Simulation summary

r²SCAN run on PrSb5O12 [R-3m] finished: formation energy = -1.86 eV/atom
r²SCAN run on TlAgPd2 [P4/mmm] finished: interband ε2 (3 eV) = 9.1, interband ε2 (5 eV) = 5.5
r²SCAN run on GaPt6Pd2 [P42/mnm] finished: states at the Fermi level = 0.98 per eV per atom
r²SCAN run on uranium borocarbide [Cmcm] finished: shear modulus = 142 GPa, Young's modulus = 340 GPa, Poisson ratio = 0.20, density = 11.9 g/cm³, hydrostatic bulk modulus = 187 GPa, universal anisotropy index = 0.23
r2SCAN+rVV10 run on C11H12NO5P [P21] finished: formation energy = -0.36 eV/atom
r2SCAN + spin-orbit coupling run on silver antimony sulfide [Fdd2] finished: valence spin splitting = 20 meV, conduction spin splitting = 91 meV, conduction spin splitting coefficient α = 1.4 eV Å
r²SCAN run on BiPd3P [Imma] finished: mean Bader basin volume (Pd) = 18.2 Å³, mean Bader basin volume (Bi) = 24.4 Å³, mean Bader basin volume (P) = 14.4 Å³
r²SCAN run on K2AgNpO6 [I4/mmm] (remark: Its Ag is formally divalent, but has no moment here. Opposed spins weren't tried, and may lie lower and have a far wider gap, so this state and its values may be false) finished: hole mass (in the ab plane) = 2.0 m_e, hole mass (along c) = 1.7 m_e
r2SCAN+rVV10 run on CeRb2Cl8 [C2/m] finished: gap slope with pressure = -178 meV/GPa, computed gap slope with log volume = 1.13 eV, computed least direct gap slope with log volume = 1.10 eV, hydrostatic bulk modulus = 6.3 GPa
r2SCAN+rVV10 run on PbTl2Br4 [Pbam] finished: volume = 35.6 Å³/atom
r²SCAN run on ZnCu3Ca2Ge4 [P-4m2] finished: nearest neighbours (Cu–Ge) = 2.39 Å, nearest neighbours (Zn–Ge) = 2.51 Å, nearest neighbours (Ca–Ge) = 3.12 Å
r²SCAN run on Y4PTeS2 [P2/m] finished: mean Bader charge (Y) = 1.73 e, mean Bader charge (P) = -2.08 e, mean Bader charge (Te) = -1.44 e, mean Bader charge (S) = -1.71 e
r²SCAN run on EuCO2Cl [C2/m] finished: site moments (Eu) = 6.66 μB, site moments (C) = 0.03 μB
r2SCAN+U run on BaLaCuCmO5 [Cmmm] finished: computed band gap = 1.73 eV
r²SCAN run on SnGaInCa [Pmmm] finished: states at the Fermi level per eV per atom of its element (Ca 3d) = 0.31, states at the Fermi level per eV per atom of its element (In 5s) = 0.095, states at the Fermi level per eV per atom of its element (In 5p) = 0.27, states at the Fermi level per eV per atom of its element (Ga 4s) = 0.12, states at the Fermi level per eV per atom of its element (Ga 4p) = 0.29, states at the Fermi level per eV per atom of its element (Sn 5s) = 0.058
r²SCAN run on Cu2Pd7La3 [R-3m] finished: formation energy = -0.68 eV/atom